Computed values

compound	symmetry	theory	result
TiNa2RbCsO4	Ima2	r2SCAN+rVV10	net moment 0.00 μB/atom
IrAg53Au6Zn20	R3m	r²SCAN	energy of formation -0.02 eV/atom